formula & symmetry & case & functional & remark & result \\
\hline
gas-phase reaction Ru(EtCp)2 + Si(NH2)4 → Ru(NHSi(NH2)3)(EtCp) + EtCpH & - & second reactant: a molecular model of an amino group; surface modeled: silicon nitride; EtCpH: 1-ethylcyclopentadiene & transition-state theory with Eckart tunneling on r2SCAN-D4//ωB97X-D3(BJ) & not checked against measurements; another of the model's groups binds in the highest saddle, which may lie too low & log10 of the rate constant in cm³ molecule⁻¹ s⁻¹ (100 °C, high-pressure limit) -39.8; log10 of the rate constant in cm³ molecule⁻¹ s⁻¹ (200 °C, high-pressure limit) -34.7; log10 of the rate constant in cm³ molecule⁻¹ s⁻¹ (300 °C, high-pressure limit) -31.4; log10 of the rate constant in cm³ molecule⁻¹ s⁻¹ (400 °C, high-pressure limit) -29.1 \\
GaAs & #216 & Si_As at the Ga core of the 30° Shockley partial dislocation, Burgers vector 1/6⟨112⟩, line along ⟨110⟩, glide plane (111), core structure: glide set, with its core atoms paired along the line, one defect per 16.0 Å of line & r²SCAN & - & distance from Si to its nearest atom (in the bulk, charge -1) 2.37 Å; Löwdin charge of Si (in the bulk, charge -1) -0.07 e \\